AB-type thermal ALD process for Ir on Ir(100) (A = Ir(cod)Cp, B = HCOOH), doses: 10 Pa for 2 s then 100 Pa for 10 s, with 5 s purges, cod: 1,5-cyclooctadiene by a mean-field microkinetic model on optB88-vdW//rev-vdW-DF2 (worse than guessing on published processes) (remark: this model missed its lab check; the model has no sink for the precursor's carbon, so any that stays limits growth; self-limited growth, with solid C favoured) => net per-cycle Ir growth at 400 °C 1.4 atoms/nm²